DFT results

## (01-12) surface of α-AlF3 at its hexacoordinate site, ligand transfer F* + CCl4 → Cl* + CFCl3, which hands Cl to a top Al atom (originally bonded to 6 F), 1.92 nm² slab cell
ωB97M-V//r2SCAN+rVV10 results
remark: r2SCAN+rVV10 missed its lab check on barriers; a higher saddle may lie on the way; the barrier may be largely the molecule's release from another site; the saddle may be that of another motion
activation barrier (from the adsorbed state): 0.79 eV
transition-state energy (relative to the separated reactants): 0.17 eV
reverse barrier (from an intermediate): 0.71 eV
overall barrier (largest rise from any state to a later one, desorption included): 0.79 eV

## Al(NMe2)3 adsorbed on bare Cu(111), undissociated, 0.67 molecules/nm²
r2SCAN+rVV10 results
shortest bond from adsorbate Al to surface Cu: 2.55 Å
shortest bond from adsorbate N to surface Cu: 2.10 Å
largest change in Al-N bond length on adsorption: 0.122 Å
largest change in C-N bond length on adsorption: 0.025 Å

## cleavage of the Ge-H bond in GeH(GeH3)2-H (Ge cluster model) by aqueous OH⁻, microsolvated by 2 extra waters, 1 mol/L etchant, associative route
ωB97M-V/C-PCM//B3LYP-D4 results
remark: this method missed its lab check; rough, as its top isn't a saddle; ωB97M-V's barriers for Ge and SiGe are far above those from measured etch rates
Gibbs energy barrier at 25 °C (largest rise from the reactants or any minimum reached first): 111.9 kJ/mol
log10 of the Eyring rate per bond in s⁻¹ (25 °C, 1 mol/L of etchant): -6.8

## H/Si(100)-(2×1) at one H per dimer atom, reaction Si-H* + MoO2Br2 → Si-Br* + MoHO2Br, in-plane cell area 1.18 nm²
r2SCAN+rVV10 results
length of the new Si-Br bond in the product: 2.25 Å

## gas-phase reaction AsH2(tBu) + NH3 → AsH(tBu)(NH2) + H2
ωB97M(2)//PBE0-D3(BJ) results
remark: not checked against measurements
reaction enthalpy at 298 K: 36.8 kJ/mol

## the aqueous cleavage of the Si-H bond of Si(SiH3)2(OH)-H (a cluster model of silicon) by HF2⁻, 3 further explicit waters, etchant at 1 mol/L, associative path
r2SCAN-D4/SMD//B3LYP-D4 results
remark: this method missed its lab check
Gibbs energy barrier at 25 °C (largest rise from the reactants or any minimum reached first): 47.4 kJ/mol
log10 of the Eyring rate per bond in s⁻¹ (25 °C, 1 mol/L of etchant): 4.5

## bare Mo(110) surface, Si atom (in Cl3Si; bonded to 3 Cl, and to 2 Mo of the surface) of the adsorbed product of the step SiCl4 → SiCl3* + Cl*, adsorbed at a surface density of 0.89 × 10¹⁴ per cm²
RPBE ΔSCF on r2SCAN+rVV10 geometries results
remark: not checked against measurements; the product may have lower forms
core-level Si 2p3/2 binding-energy shift (relative to Si bonded to 4 Cl in gaseous SiCl4, after adding the adsorbate-free surface's work function): -4.34 eV

## amorphous indium gallium zinc oxide with an atomic ratio of In:Ga:Zn = 10:1:1, O atom (bonded to 4 In; 2.87 Å from the defect) at an O vacancy holding two H (charge 0; as two H on metals; the missing O was bonded to 3 In; nearest metals In at 1.7 Å, In at 2.3 Å, In at 2.3 Å, In at 3.1 Å and In at 3.6 Å)
HSE06 on r2SCAN geometries results
remark: such values missed their lab check; a learned potential made the glass
quadrupole coupling C_Q of ¹⁷O: 2.48 MHz

## AlN(10-10) with adsorbed NH2 (one per top Al) and H (one per top N), reaction N-H* + Hf(NEtMe)4 → N-Hf(NEtMe)3* + HNEtMe (first ligand exchange), in-plane supercell area 0.93 nm²
RPBE//r2SCAN+rVV10 results
remark: not checked against measurements
adsorption energy before reaction (negative if bound): 1.42 eV
reaction energy (from the separated reactants to the separated products): 0.76 eV
reaction energy (from the separated reactants to the separated products, at the best site found): 0.81 eV
reaction energy (from the separated reactants to the adsorbed products, before desorption): 2.14 eV
desorption energy of the gaseous product: -1.39 eV

## OH-covered a-SiO2 with 4.1 OH nm⁻², reaction O-H* + (O)2ZrCl2* → (O)3ZrCl* + HCl (later ligand exchange; following O-H* + ZrCl4 → O-ZrCl3* + HCl and then O-H* + O-ZrCl3* → (O)2ZrCl2* + HCl; the grafted Zr is bonded to two O and one OH of the surface), in-plane supercell area 1.45 nm²
transition-state theory on ωB97M-V//r2SCAN+rVV10 results
remark: r2SCAN+rVV10 missed its lab check on barriers; one patch of a glass that a learned potential made; the products lie above the transition state
log10 of the rate constant of crossing the barrier in s⁻¹ (100 °C): 2.0
log10 of the rate constant of crossing the barrier in s⁻¹ (200 °C): 4.4
log10 of the rate constant of crossing the barrier in s⁻¹ (300 °C): 6.0
log10 of the rate constant of crossing the barrier in s⁻¹ (400 °C): 7.1

## SiO2/Si(001) interface, Si dangling bond (backed by three Si, a model of the Pb1 centre) with added O near the interface, depth in Si = 0.7 Å, relative to interface 2
HSE06 results
remark: one site in one model; the passivant also bonds to other atoms; the defect moves or rebonds away from this site; this method missed its lab check
isotropic Si-29 hyperfine coupling of the atom with the most spin (charge state 0): -471.5 MHz

## the gas-phase dissociative electron attachment e⁻ + InCl2(OCH2CF3) → InCl(OCH2CF3)⁻ + Cl
PBE0-D3(BJ)//ωB97X-D3(BJ) results
remark: not checked against measurements
thermochemical threshold energy at 0 K: 0.38 eV